Simulation summary

DD-PBE0 gives wurtzite MgSe in P63mc (+1.5% uniaxial strain along [11-20], other dimensions held) a calculated band gap of 3.97 eV. When unstrained MgSe (zinc blende, F-43m) is measured, the band gap is 4.05 eV (300 K). hybrid DFT (HSE06) predicts that Al1 As1 P1 Y1 in Cc has a density of 4.144 g/cm³, a mean distance to the nearest neighbour of 2.490 Å, a lattice constant a of 8.270 Å, a lattice constant b of 10.15 Å, a lattice constant c of 5.856 Å and a β of the conventional cell of 133.7 °. HSE12 predicts that Ga1 Pd2 Zr1 in Fm-3m has a density of states within about 0.2 eV of the Fermi level of 0.484 states/eV per atom and a mean Fermi velocity of 5.027 10⁵ m/s. vdW-DF-cx gives Ga1 N1 in R3m a calculated band gap of 1.73 eV. Measurements on Ga1 N1 (wurtzite, P63mc) find a band gap of 3.39 eV (298 K). DFT (r2SCAN) predicts that BeNa2I3Br in Cm has a volume of 35.5 Å³ per atom. DFT (LDA) predicts that Co1 Te5 in P2/m has a lowest optical phonon at the zone centre (negative if imaginary) of -62.08 cm⁻¹. PET-MAD-S 1.6 (machine-learned potential) predicts that Al2 Ir3 Sc1 in P4/mmm has a bulk modulus of 199 GPa. HSE03+SOC predicts that Rh2 Ta1 V5 in P-4m2 has a calculated band gap of 0.00 eV. DFT (r2SCAN) predicts that MgAl2Se4 in I422 has an energy of formation of -0.97 eV per atom. MS1 predicts that ordered In0.875Al0.125Sb in R3m (remark: doubtful: it includes the strain energy of another functional's geometry) has an energy of formation of -0.13 eV per atom. hybrid DFT (HSE06) predicts that Al1 Pd1 in Pmmn (remark: doubtful: it relaxed to a cell whose proportions differ from the given one's by over 8%) has a lowest optical phonon at the zone centre (negative if imaginary) of 116.1 cm⁻¹. DFT (r2SCAN) predicts that RuGa2 in I4/mmm has a volume of 14.0 Å³ per atom. DFT (r2SCAN) gives Ti2NbV3N6 in R3 (remark: doubtful: differences from other cells or methods may come from unequal k-meshes, smearings or other settings) a resistivity from phonons at 300 K (in the basal plane) of 58.97 μΩ cm, a resistivity from phonons at 300 K (along c) of 63.98 μΩ cm, an electron-phonon coupling constant λ of 0.516 and an electrons' mean free path at 300 K of 2.500 nm. SevenNet-0 (machine-learned potential) predicts that Ag3 Cu1 Pd2 Sn2 in Amm2 has a lowest optical phonon at the zone centre (negative if imaginary) of 44.49 cm⁻¹. DFT (r2SCAN) predicts that B3 C2 Ga1 Rh4 Y2 in Amm2 has a mean distance from Ga to its nearest neighbour of 1.854 Å. DFT (r2SCAN) predicts that ordered Mg0.75Zn0.25Se0.5Te0.5 in C2 has a mean electronic relative permittivity of 5.189 and a long-wavelength refractive index (mean over directions) of 2.278.